Q: What does SOGGA give for Fe₅Sn(10-10) (P-3m1) (14.2 Å slab)?
A: The density of states within about 0.2 eV of the Fermi energy is 0.802 states/eV per atom, the spin polarization ratio near the Fermi energy is -36.91 % and the maximum spin magnetic moment on a single atom is 2.621 μ_B.

Q: What does DFT (r2SCAN) give for VPt8 (I4/mmm)?
A: The density of states within about 0.2 eV of the Fermi energy is 0.988 states/eV per atom.